an O vacancy near the interface of amorphous Al2O3 on amorphous SiO2 (5.9 Å into the amorphous SiO2 from interface 2, at a site bonded to 2 Si) was studied in HSE (remark: one site in one model; a metastable level; not converged with the cell's size; this method missed its lab check), where its thermodynamic transition level ε(+2/+1) relative to the valence band maximum of amorphous Al$_2$O$_3$ equals 2.93 eV, its depth of the (+2/+1) defect level below the conduction band edge of amorphous Al$_2$O$_3$ equals 2.50 eV, its thermodynamic transition level ε(+2/+1) relative to the valence band maximum of amorphous SiO$_2$ equals 3.43 eV, its depth of the (+2/+1) defect level below the conduction band edge of amorphous SiO$_2$ equals 4.05 eV, its thermodynamic transition level ε(+1/0) relative to the valence band maximum of amorphous Al$_2$O$_3$ equals 0.77 eV and its depth of the (+1/0) defect level below the conduction band edge of amorphous Al$_2$O$_3$ equals 4.67 eV.